Simulation summary

formula; space group; theory; cell volume per atom [Å3/atom]
MnCoGe; P63/mmc; PBEsol; 11.7